Computed values

triclinic AlGa₂InN₆Y₂ (P1, no. 1), P1 order with 57% unlike pairs | PET-MAD-S 1.6+D3(BJ) (machine-learned potential) | energy relative to the P1 order with 71% unlike pairs: 0.172 meV/atom